Simulation summary

According to rev-vdW-DF2, BiSnSbTe$_{4}$ in C2/m has a mean Sn–neighbor distance (6 nearest neighbors) of 3.165 angstrom. According to r2SCAN, SnGeSi$_{2}$O$_{8}$ in Immm has a mean Sn–neighbor distance (6 nearest neighbors) of 2.005 angstrom. According to PBEsol, SnSiGe$_{2}$O$_{8}$ in Imm2 has a mean Sn–neighbor distance (6 nearest neighbors) of 2.020 angstrom. At the PBEsol level, SnHf$_{2}$GeO$_{8}$ in Immm shows a mean Sn–neighbor distance (6 nearest neighbors) of 2.074 angstrom. According to PBE, SnHfO$_{4}$ in P2/c has a mean Sn–neighbor distance (6 nearest neighbors) of 2.096 angstrom.